Si3H8 adspecies on the Si-terminated (011) surface of IrSi (cell axes b < a < c); r2SCAN+rVV10//rev-vdW-DF2 (remark: the same calculation in rev-vdW-DF2 missed its lab check on binding energies; some starts fell apart, so it may be short-lived); G_ads (harmonic), 10 Pa, 200 °C 0.54 eV; G_ads (harmonic), 10 Pa, 300 °C 0.79 eV; G_ads (harmonic), 10 Pa, 400 °C 1.05 eV
CH3I/Ru(0001); r2SCAN+rVV10//rev-vdW-DF2 (remark: the same calculation in rev-vdW-DF2 missed its lab check on binding energies); G_ads (harmonic), 10 Pa, 200 °C -0.37 eV; G_ads (harmonic), 10 Pa, 300 °C -0.15 eV; G_ads (harmonic), 10 Pa, 400 °C 0.07 eV
Co(Me-amd)2 adsorbed on Si-terminated CoSi2(111), Me-amd: N,N'-dimethylacetamidinate; rev-vdW-DF2 (remark: this method missed its lab check on binding energies); G_ads (harmonic), 10 Pa, 200 °C -2.14 eV; G_ads (harmonic), 10 Pa, 300 °C -1.75 eV; G_ads (harmonic), 10 Pa, 400 °C -1.37 eV
MoBr4 on Si-terminated h-MoSi2(10-11); RPBE//rev-vdW-DF2 (remark: the same calculation in rev-vdW-DF2 missed its lab check on binding energies; the surface itself rearranges); G_ads (harmonic), 10 Pa, 200 °C 0.20 eV; G_ads (harmonic), 10 Pa, 300 °C 0.50 eV; G_ads (harmonic), 10 Pa, 400 °C 0.80 eV
Al(CH3O)Cl2 adsorbed on Al-terminated Al3Ta(110); rev-vdW-DF2 (remark: this method missed its lab check on binding energies); G_ads (harmonic), 10 Pa, 200 °C -1.45 eV; G_ads (harmonic), 10 Pa, 300 °C -1.17 eV; G_ads (harmonic), 10 Pa, 400 °C -0.90 eV
cyclo-CH(CH3)CH2CH2CH2CH2CH2 adsorbed on Mo(110); optB88-vdW//rev-vdW-DF2 (remark: the same calculation in rev-vdW-DF2 missed its lab check on binding energies); G_ads (harmonic), 10 Pa, 200 °C 0.31 eV; G_ads (harmonic), 10 Pa, 300 °C 0.56 eV; G_ads (harmonic), 10 Pa, 400 °C 0.80 eV
SiF4 adsorbed on Si-terminated NbSi2(10-12); optB88-vdW//rev-vdW-DF2 (remark: the same calculation in rev-vdW-DF2 missed its lab check on binding energies); G_ads (harmonic), 10 Pa, 200 °C 0.77 eV; G_ads (harmonic), 10 Pa, 300 °C 0.98 eV; G_ads (harmonic), 10 Pa, 400 °C 1.19 eV
Al(N(CH3)2)3 adsorbed on Al/Rh-terminated RhAl(110); rev-vdW-DF2 (remark: this method missed its lab check on binding energies); G_ads (harmonic), 10 Pa, 200 °C -1.21 eV; G_ads (harmonic), 10 Pa, 300 °C -0.90 eV; G_ads (harmonic), 10 Pa, 400 °C -0.60 eV
HI/Ir(111); r2SCAN+rVV10//rev-vdW-DF2 (remark: the same calculation in rev-vdW-DF2 missed its lab check on binding energies; some starts fell apart, so it may be short-lived); G_ads (harmonic), 10 Pa, 200 °C 0.19 eV; G_ads (harmonic), 10 Pa, 300 °C 0.40 eV; G_ads (harmonic), 10 Pa, 400 °C 0.60 eV
CO2 adsorbate on the Al/Ir-terminated IrAl(110) facet; optB88-vdW//rev-vdW-DF2 (remark: the same calculation in rev-vdW-DF2 missed its lab check on binding energies); G_ads (harmonic), 10 Pa, 200 °C 0.67 eV; G_ads (harmonic), 10 Pa, 300 °C 0.93 eV; G_ads (harmonic), 10 Pa, 400 °C 1.18 eV
MoOBr on Mo/N-terminated β-Mo2N(001); r2SCAN+rVV10//rev-vdW-DF2 (remark: the same calculation in rev-vdW-DF2 missed its lab check on binding energies); G_ads (harmonic), 10 Pa, 200 °C -4.47 eV; G_ads (harmonic), 10 Pa, 300 °C -4.17 eV; G_ads (harmonic), 10 Pa, 400 °C -3.87 eV
WOF2/W(110); optB88-vdW//rev-vdW-DF2 (remark: the same calculation in rev-vdW-DF2 missed its lab check on binding energies); G_ads (harmonic), 10 Pa, 200 °C -3.22 eV; G_ads (harmonic), 10 Pa, 300 °C -2.94 eV; G_ads (harmonic), 10 Pa, 400 °C -2.66 eV
AlH3 on Al-terminated gamma-TiAl(110); RPBE//rev-vdW-DF2 (remark: the same calculation in rev-vdW-DF2 missed its lab check on binding energies); G_ads (harmonic), 10 Pa, 200 °C -0.38 eV; G_ads (harmonic), 10 Pa, 300 °C -0.13 eV; G_ads (harmonic), 10 Pa, 400 °C 0.11 eV
adsorbed NO on Si-terminated Mo3Si(110); optB88-vdW//rev-vdW-DF2 (remark: the same calculation in rev-vdW-DF2 missed its lab check on binding energies); G_ads (harmonic), 10 Pa, 200 °C -1.12 eV; G_ads (harmonic), 10 Pa, 300 °C -0.89 eV; G_ads (harmonic), 10 Pa, 400 °C -0.65 eV
CH3CH2CH2CH3 on the Si/Ti-terminated C54 TiSi2(131) surface (a < b < c setting); optB88-vdW//rev-vdW-DF2 (remark: the same calculation in rev-vdW-DF2 missed its lab check on binding energies); G_ads (harmonic), 10 Pa, 200 °C 0.43 eV; G_ads (harmonic), 10 Pa, 300 °C 0.68 eV; G_ads (harmonic), 10 Pa, 400 °C 0.93 eV
adsorbed CH3CH(CH3)OH on Al-terminated Al3Ti(110); optB88-vdW//rev-vdW-DF2 (remark: the same calculation in rev-vdW-DF2 missed its lab check on binding energies); G_ads (harmonic), 10 Pa, 200 °C 0.35 eV; G_ads (harmonic), 10 Pa, 300 °C 0.59 eV; G_ads (harmonic), 10 Pa, 400 °C 0.83 eV